Calculated properties

When FePtCaSi$_{2}$ (I$\bar{4}$m2, #119) is calculated with hybrid DFT (HSE06), the bulk modulus B is 130 GPa.

When RbCN (Pmmn, #59) is calculated with hybrid DFT (HSE06) (remark: without LO-TO splitting), the ω$_{max}$(Γ) is 2201 1/cm.

We ran HSE06+D3(BJ) on AsSeBr (P21/m) and found that its volume per atom is 25.2 A^3/atom.

When Ge4SSeTe2 (Pm) is calculated with DFT (LDA) (remark: doubtful: it includes the strain energy of another functional's geometry), the formation enthalpy is -0.12 eV atom⁻¹.

We ran DFT (r2SCAN) on hexagonal CdSe (-1% biaxial strain in the (10-10) plane) and found that its lowest Γ-point phonon frequency excluding acoustic modes (imaginary reported as negative) is 32.56 1/cm, its isotropic average of the lattice thermal conductivity tensor at 300 K is 7.312 W/(m·K), its κ$_{L}$ (⊥ c, 300 K) is 7.209 W/(m·K), its κ$_{ph}$ ∥ c at 300 K is 7.519 W/(m·K) and its mean κ$_{lat}$ of the monoisotopic crystal at T = 300 K is 7.490 W/(m·K). As measured, CdSe (hexagonal, P63mc) has a thermal conductivity of 6.9 W/(m K) (single crystal, along c, undoped). As measured, unstrained CdSe (hexagonal, point group 6mm, P63mc) has a thermal conductivity of 6.2 W/(m K) (single crystal, in the basal plane, 293 K). As measured, unstrained CdSe (wurtzite, P63mc) has a thermal conductivity of 0.09 W/(cm K) (300 K).

We ran PET-MAD-S 1.6 (machine-learned potential) on RuCuAl4 (R-3m) and found that its volume per atom is 16.4 A^3/atom.

We ran hybrid DFT (HSE06) on ordered Ir$_{3}$Si$_{0.5}$Ge$_{0.5}$ (I$\bar{4}$2m, #121) (+0.75% uniaxial strain along [001]) and found that its volume per atom is 13.8 A^3/atom.

When In$_{3}$AuAs$_{2}$Te$_{2}$ (P$\bar{4}$m2, #115) is calculated with PET-OMat-S (machine-learned potential), the volume per atom is 32.0 A^3/atom.

When trigonal CdSrO2 (P3_121, trigonal) (lattice fixed to that of SrZnO2) is calculated with M06-SX, the computed lowest direct bandgap is 3.498 eV.

When PdNiPt$_{8}$ (P4/m, #83) (-1.6% biaxial strain in the (001) plane) is calculated with hybrid DFT (HSE06), the computed electronic band gap is 0.00 eV.

We ran DFT-PBEsol on HgCd$_{2}$MgSe$_{4}$ (P3m1, #156) and found that its bulk modulus B is 50 GPa.

We ran HSEsol+SOC on Cs$_{2}$GeP$_{2}$ (Ibam, #72) (-2.4% biaxial strain in the (100) plane) and found that its computed electronic band gap is 1.85 eV.

When CdGePAs (R3m, #160) is calculated with r2SCAN+SOC, the average DOS within approximately ±0.2 eV of the Fermi level is 0.150 states/eV per atom and the average electron speed at the Fermi level is 3.447 10⁵ m/s.

We ran LAK on ScSbO3 (R3m) and found that its formation enthalpy is -2.68 eV atom⁻¹.

When AgAlMo2Ru4 (R-3m) is calculated with DFT-PBEsol, the lowest Γ-point phonon frequency excluding acoustic modes (imaginary reported as negative) is 116.2 1/cm, the phonon-limited basal-plane resistivity at 300 K is 66.13 micro-ohm cm, the 300 K lattice-scattering resistivity along c is 43.84 micro-ohm cm, the electron-phonon coupling parameter is 0.338 and the electronic mean free path ℓ at 300 K is 6.843 nm.

We ran r2SCAN+SOC on AlCuPd$_{2}$ (Cmmm, #65) and found that its formation enthalpy is -0.60 eV atom⁻¹.